Simulation summary

Calculations on a (11-20) slab of MgSiAs2 (≈10-Å-thick layer with the outermost As substituted by Bi, indices in the ordered crystal's lattice basis) with PBEsol yield a mean NN distance of 2.411 Å, a distance between the outermost atomic planes of 9.935 Å and a distance from a substituted site to the nearest host atom in the film of 2.539 Å.
With PBE, we obtain for a HfTiSi2(010) slab (space group P21/m, no. 11) (3.7 Å slab) a work function Φ of 4.2 eV.